Calculated properties

* pristine Co(0001), I atom (bonded to Si, and to 2 Co of the surface; one of 2 alike) of intact adsorbed SiH2I2, adsorbed at an areal density of 1.19/nm²: PBEsol ΔSCF on r2SCAN+rVV10 geometries (remark: not checked against measurements; at best metastable, as a reacted form is lower) core-level I 3d5/2 binding-energy shift (relative to I bonded to Si in gaseous SiH2I2, after adding the adsorbate-free surface's work function) -0.94 eV